## amorphous InGaZnO_x (In/Ga/Zn molar ratio 1/4/1), O atom (bonded to 2 In and 1 Ga; to 1 In, 1 Ga and 1 Zn without the defect; 1.93 Å from the defect) at an O vacancy (charge +2; the missing O was bonded to 1 In and 2 Ga; nearest metals In at 1.8 Å, Ga at 2.2 Å, Ga at 2.5 Å, In at 3.2 Å and Ga at 3.5 Å)
HSE06 on r2SCAN geometries results
remark: such values missed their lab check; a learned potential made the glass; includes a lasting rearrangement of the glass
¹⁷O NMR quadrupolar coupling parameter C_Q: 7.17 MHz

## non-crystalline Ga2O3, O atom (bonded to 3 Ga; 3.44 Å from the defect) (the lower in coupling of 2 such) at an O vacancy (charge +2; the missing O was bonded to 3 Ga; nearest metals Ga at 2.1 Å, Ga at 2.2 Å, Ga at 3.0 Å, Ga at 3.1 Å and Ga at 3.3 Å)
r2SCAN results
remark: such values missed their lab check; a learned potential made the glass
¹⁷O NMR quadrupolar coupling parameter C_Q: 5.09 MHz
electric field gradient asymmetry parameter: 0.38

## non-crystalline In-Ga oxide of metal composition In:Ga = 2:1, O atom (bonded to 1 In and 2 Ga at 1.86 to 2.01 Å), defect-free quenched configuration #6
r2SCAN results
remark: such values missed their lab check; a learned potential made the glass
¹⁷O NMR quadrupolar coupling parameter C_Q: 4.51 MHz
electric field gradient asymmetry parameter: 0.02

## non-crystalline In-Ga oxide of metal composition In:Ga = 1:1, O atom (bonded to 2 In and 2 Ga; 2.81 Å from the defect) at interstitial H (charge -1; as H on metal; nearest metals Ga at 1.5 Å, Ga at 1.7 Å, Ga at 2.9 Å, In at 3.0 Å and In at 3.3 Å)
HSE06 on r2SCAN geometries results
remark: such values missed their lab check; a learned potential made the glass; usually not the lowest form at this charge
¹⁷O NMR quadrupolar coupling parameter C_Q: 2.69 MHz

## amorphous In-Ga-Zn oxide (In:Ga:Zn = 1:1:2), O atom (bonded to 1 In and 2 Zn; 2.48 Å from the defect) at an O vacancy (charge +2; the missing O was bonded to 2 In and 2 Zn; nearest metals Zn at 2.3 Å, In at 2.3 Å, In at 2.4 Å, Zn at 2.9 Å and Zn at 3.2 Å)
HSE06 on r2SCAN geometries results
remark: such values missed their lab check; a learned potential made the glass; includes a lasting rearrangement of the glass
¹⁷O NMR quadrupolar coupling parameter C_Q: -4.52 MHz

## non-crystalline Ga-Zn oxide of metal composition Ga:Zn = 1:5, O atom (bonded to 4 Zn at 1.87 to 2.12 Å), defect-free quenched configuration #6
r2SCAN results
remark: such values missed their lab check; a learned potential made the glass
¹⁷O NMR quadrupolar coupling parameter C_Q: 2.52 MHz
electric field gradient asymmetry parameter: 0.75

## amorphous In-Ga-Zn oxide (In:Ga:Zn = 3:1:1), O atom (bonded to 1 In, 1 Ga and 1 Zn at 1.87 to 2.03 Å), defect-free, quenched sample 8
r2SCAN results
remark: such values missed their lab check; a learned potential made the glass
¹⁷O NMR quadrupolar coupling parameter C_Q: 4.68 MHz
electric field gradient asymmetry parameter: 0.34

## amorphous In-Ga-Zn oxide (In:Ga:Zn = 4:2:3), O atom (bonded to 1 In, 1 Ga and 1 Zn; 2.85 Å from the defect) at an O vacancy (charge 0; the missing O was bonded to 1 In, 1 Ga and 2 Zn; nearest metals Ga at 1.5 Å, Zn at 1.7 Å, Zn at 2.1 Å, In at 2.4 Å and Zn at 3.4 Å)
LAK on r2SCAN geometries results
remark: such values missed their lab check; a learned potential made the glass
¹⁷O NMR quadrupolar coupling parameter C_Q: 5.28 MHz

## non-crystalline Ga-Zn oxide of metal composition Ga:Zn = 5:1, O atom (bonded to 3 Ga; 2.41 Å from the defect) at an O vacancy holding one H (charge -1; as H on metal; the missing O was bonded to 3 Ga; nearest metals Ga at 1.5 Å, Ga at 1.5 Å, Ga at 1.8 Å, Ga at 3.3 Å and Ga at 3.5 Å)
LAK on r2SCAN geometries results
remark: such values missed their lab check; a learned potential made the glass; metals trap two of the electrons
¹⁷O NMR quadrupolar coupling parameter C_Q: 5.86 MHz

## amorphous InGaZnO_x (In/Ga/Zn molar ratio 2/3/1), O atom (bonded to 1 In and 2 Ga at 1.86 to 2.16 Å), defect-free quenched configuration #7
r2SCAN results
remark: such values missed their lab check; a learned potential made the glass
¹⁷O NMR quadrupolar coupling parameter C_Q: 5.46 MHz
electric field gradient asymmetry parameter: 0.39

## non-crystalline In-Ga oxide of metal composition In:Ga = 1:2, O atom (bonded to 3 In and 1 Ga; 2.80 Å from the defect) at an O vacancy (charge 0; the missing O was bonded to 2 Ga; nearest metals Ga at 1.6 Å, Ga at 1.7 Å, Ga at 2.6 Å, In at 3.3 Å and In at 3.5 Å)
LAK on r2SCAN geometries results
remark: such values missed their lab check; a learned potential made the glass
¹⁷O NMR quadrupolar coupling parameter C_Q: 3.15 MHz

## amorphous In-Ga oxide (In:Ga = 3:1), O atom (bonded to 3 In; 3.06 Å from the defect) at an O vacancy holding one H (charge +1; as H on metal; the missing O was bonded to 3 In and 1 Ga; nearest metals In at 2.1 Å, Ga at 2.2 Å, In at 2.2 Å, In at 2.5 Å and In at 3.4 Å)
HSE06 on r2SCAN geometries results
remark: such values missed their lab check; a learned potential made the glass
¹⁷O NMR quadrupolar coupling parameter C_Q: 5.02 MHz

## low-density non-crystalline InGaZnO4 (mass density 5.53 g/cm³), O atom (bonded to 2 In, 1 Ga and 1 Zn; 3.30 Å from the defect) at interstitial H (charge +1; as a hydroxyl; nearest metals In at 2.7 Å, In at 2.8 Å, In at 3.0 Å, Ga at 3.2 Å and Ga at 3.3 Å)
HSE06 on r2SCAN geometries results
remark: such values missed their lab check; a learned potential made the glass; includes a lasting rearrangement of the glass; the sign means little, as η is near 1
¹⁷O NMR quadrupolar coupling parameter C_Q: -3.47 MHz

## non-crystalline Ga-Zn oxide of metal composition Ga:Zn = 1:1, O atom (bonded to 1 Ga and 2 Zn; 3.76 Å from the defect) at interstitial H (charge -1; as H on metal; nearest metals Zn at 1.7 Å, Ga at 1.8 Å, Zn at 3.1 Å, Zn at 3.2 Å and Ga at 3.2 Å)
HSE06 on r2SCAN geometries results
remark: such values missed their lab check; a learned potential made the glass; usually not the lowest form at this charge
¹⁷O NMR quadrupolar coupling parameter C_Q: 4.22 MHz

## non-crystalline In-Zn oxide of metal composition In:Zn = 1:3, O atom (bonded to 1 In and 3 Zn at 1.93 to 2.25 Å), defect-free quenched configuration #7
r2SCAN results
remark: such values missed their lab check; a learned potential made the glass
¹⁷O NMR quadrupolar coupling parameter C_Q: -0.67 MHz
electric field gradient asymmetry parameter: 0.85

## non-crystalline Ga-Zn oxide of metal composition Ga:Zn = 2:1, O atom (bonded to 1 Ga and 2 Zn; 2.39 Å from the defect) at an O vacancy holding one H (charge -1; as H on metal; the missing O was bonded to 2 Ga and 2 Zn; nearest metals Ga at 1.6 Å, Ga at 2.1 Å, Zn at 2.4 Å, Zn at 3.3 Å and Zn at 3.4 Å)
r2SCAN results
remark: such values missed their lab check; a learned potential made the glass; metals trap two of the electrons; includes a lasting rearrangement of the glass
¹⁷O NMR quadrupolar coupling parameter C_Q: 6.15 MHz
electric field gradient asymmetry parameter: 0.40

## amorphous InGaZnO_x (In/Ga/Zn molar ratio 5/1/6), O atom (bonded to 2 In and 2 Zn at 2.01 to 2.16 Å), defect-free quenched configuration #7
r2SCAN results
remark: such values missed their lab check; a learned potential made the glass
¹⁷O NMR quadrupolar coupling parameter C_Q: -2.06 MHz
electric field gradient asymmetry parameter: 0.51

## amorphous InGaZnO_x (In/Ga/Zn molar ratio 2/1/2), O atom (bonded to 1 Ga and 3 Zn; 2.61 Å from the defect) at interstitial H (charge +1; as a hydroxyl; nearest metals Zn at 2.4 Å, In at 2.7 Å, In at 2.7 Å, In at 2.8 Å and Zn at 2.9 Å)
HSE06 on r2SCAN geometries results
remark: such values missed their lab check; a learned potential made the glass; the sign means little, as η is near 1
¹⁷O NMR quadrupolar coupling parameter C_Q: 2.04 MHz

## amorphous In-Ga-Zn oxide (In:Ga:Zn = 1:3:2), O atom (bonded to 1 Ga and 3 Zn; 3.92 Å from the defect) at interstitial H (charge +1; as a hydroxyl; nearest metals Zn at 2.4 Å, In at 2.5 Å, Zn at 2.6 Å, Ga at 2.8 Å and Zn at 3.5 Å)
HSE06 on r2SCAN geometries results
remark: such values missed their lab check; a learned potential made the glass
¹⁷O NMR quadrupolar coupling parameter C_Q: -2.90 MHz

## non-crystalline In-Zn oxide of metal composition In:Zn = 1:5, O atom (bonded to 4 Zn; 3.29 Å from the defect) at an O vacancy (charge 0; the missing O was bonded to 1 In and 3 Zn; nearest metals In at 2.1 Å, Zn at 2.2 Å, Zn at 2.5 Å, Zn at 2.7 Å and Zn at 3.1 Å)
HSE06 on r2SCAN geometries results
remark: such values missed their lab check; a learned potential made the glass; it may ionize in a larger cell
¹⁷O NMR quadrupolar coupling parameter C_Q: 2.45 MHz

## amorphous InGaZnO_x (In/Ga/Zn molar ratio 2/1/3), O atom (bonded to 2 Ga and 1 Zn; 3.45 Å from the defect) at an O vacancy (charge 0; the missing O was bonded to 2 In, 1 Ga and 1 Zn; nearest metals In at 1.7 Å, Zn at 1.9 Å, Ga at 2.1 Å, In at 2.7 Å and Zn at 3.7 Å)
LAK on r2SCAN geometries results
remark: such values missed their lab check; a learned potential made the glass
¹⁷O NMR quadrupolar coupling parameter C_Q: -3.75 MHz

## amorphous In-Zn oxide (In:Zn = 2:1), O atom (bonded to 2 In and 2 Zn; 2.87 Å from the defect) at an O vacancy with one H 2.7 Å away (charge -1; as H on metal; the missing O was bonded to 3 In and 1 Zn; the metals nearest to the vacant site are In at 1.5 Å, In at 2.1 Å, Zn at 2.2 Å, In at 2.4 Å and In at 3.7 Å)
r2SCAN results
remark: such values missed their lab check; a learned potential made the glass; it may ionize in a larger cell; metals trap two of the electrons, and in HSE06 such forms are almost never as stable as charge +1; the sign means little, as η is near 1
¹⁷O NMR quadrupolar coupling parameter C_Q: 2.46 MHz
electric field gradient asymmetry parameter: 0.94

## amorphous In-Ga-Zn oxide (In:Ga:Zn = 1:2:1), O atom (bonded to 2 Ga and 2 Zn at 1.85 to 2.17 Å), defect-free, quenched sample 8
HSE06 on r2SCAN geometries results
remark: such values missed their lab check; a learned potential made the glass
¹⁷O NMR quadrupolar coupling parameter C_Q: -2.19 MHz

## amorphous InGaZnO_x (In/Ga/Zn molar ratio 3/2/1), O atom (bonded to 1 In, 2 Ga and 1 Zn; 2.28 Å from the defect) at an O vacancy holding one H (charge +1; as H on metal; the missing O was bonded to 1 In, 2 Ga and 1 Zn; nearest metals Ga at 1.8 Å, In at 2.0 Å, Ga at 2.6 Å, Zn at 3.1 Å and Ga at 3.2 Å)
HSE06 on r2SCAN geometries results
remark: such values missed their lab check; a learned potential made the glass
¹⁷O NMR quadrupolar coupling parameter C_Q: 2.11 MHz

## amorphous InGaZnO_x (In/Ga/Zn molar ratio 1/3/6), O atom (bonded to 2 Ga and 2 Zn; to 1 Ga and 2 Zn without the defect; 3.21 Å from the defect) at interstitial H (charge -1; as a hydroxyl; nearest metals Zn at 2.2 Å, Zn at 2.4 Å, Ga at 2.4 Å, Zn at 2.7 Å and Zn at 2.8 Å)
r2SCAN results
remark: such values missed their lab check; a learned potential made the glass; metals trap two of the electrons, and in HSE06 such forms are almost never as stable as charge +1; includes a lasting rearrangement of the glass
¹⁷O NMR quadrupolar coupling parameter C_Q: 1.41 MHz
electric field gradient asymmetry parameter: 0.62

## amorphous InGaZnO_x (In/Ga/Zn molar ratio 4/1/1), O atom (bonded to 2 In and 1 Zn; 3.10 Å from the defect) at an O vacancy (charge 0; the missing O was bonded to 3 In and 1 Zn; nearest metals In at 1.9 Å, In at 2.2 Å, Zn at 2.5 Å, In at 2.6 Å and Ga at 3.2 Å)
HSE06 on r2SCAN geometries results
remark: such values missed their lab check; a learned potential made the glass
¹⁷O NMR quadrupolar coupling parameter C_Q: 5.60 MHz

## amorphous InGaZnO_x (In/Ga/Zn molar ratio 5/1/3), O atom (bonded to 1 In, 1 Ga and 2 Zn; 2.61 Å from the defect) at an O vacancy holding two H (charge +2; as one H on metal and a hydroxyl; the missing O was bonded to 2 In and 2 Zn; nearest metals In at 1.9 Å, Zn at 2.1 Å, Zn at 2.2 Å, In at 2.6 Å and Zn at 3.7 Å)
HSE06 on r2SCAN geometries results
remark: such values missed their lab check; a learned potential made the glass
¹⁷O NMR quadrupolar coupling parameter C_Q: 2.91 MHz

## non-crystalline Ga-Zn oxide of metal composition Ga:Zn = 1:2, O atom (bonded to 1 Ga and 3 Zn; 2.60 Å from the defect) at interstitial H (charge -1; as H on metal; nearest metals Zn at 1.6 Å, Zn at 1.7 Å, Zn at 2.0 Å, Zn at 2.7 Å and Zn at 3.4 Å)
r2SCAN results
remark: such values missed their lab check; a learned potential made the glass; usually not the lowest form at this charge
¹⁷O NMR quadrupolar coupling parameter C_Q: -3.89 MHz
electric field gradient asymmetry parameter: 0.24

## amorphous InGaZnO_x (In/Ga/Zn molar ratio 2/1/1), O atom (bonded to 3 In; 2.81 Å from the defect) at an O vacancy holding one H (charge +1; as H on metal; the missing O was bonded to 1 In, 2 Ga and 1 Zn; nearest metals Ga at 1.8 Å, Zn at 1.8 Å, In at 2.2 Å, Ga at 2.9 Å and In at 3.7 Å)
LAK on r2SCAN geometries results
remark: such values missed their lab check; a learned potential made the glass; the sign means little, as η is near 1
¹⁷O NMR quadrupolar coupling parameter C_Q: -2.37 MHz

## non-crystalline In2O3, O atom (bonded to 4 In; 2.75 Å from the defect) at an O vacancy holding two H (charge 0; as two H on metals; the missing O was bonded to 4 In; nearest metals In at 2.1 Å, In at 2.2 Å, In at 2.4 Å, In at 2.9 Å and In at 3.9 Å)
r2SCAN results
remark: such values missed their lab check; a learned potential made the glass
¹⁷O NMR quadrupolar coupling parameter C_Q: 4.45 MHz
electric field gradient asymmetry parameter: 0.44

## non-crystalline In-Zn oxide of metal composition In:Zn = 1:2, O atom (bonded to 2 In and 2 Zn at 1.96 to 2.25 Å), defect-free quenched configuration #5
HSE06 on r2SCAN geometries results
remark: such values missed their lab check; a learned potential made the glass
¹⁷O NMR quadrupolar coupling parameter C_Q: -3.81 MHz

## non-crystalline In-Ga oxide of metal composition In:Ga = 1:5, O atom (bonded to 1 In and 2 Ga; to 2 Ga without the defect; 3.09 Å from the defect) at interstitial H (charge -1; as a hydroxyl; nearest metals Ga at 2.4 Å, In at 2.6 Å, Ga at 2.6 Å, Ga at 2.9 Å and In at 3.2 Å)
r2SCAN results
remark: such values missed their lab check; a learned potential made the glass; metals trap two of the electrons, and in HSE06 such forms are almost never as stable as charge +1; includes a lasting rearrangement of the glass
¹⁷O NMR quadrupolar coupling parameter C_Q: 5.31 MHz
electric field gradient asymmetry parameter: 0.69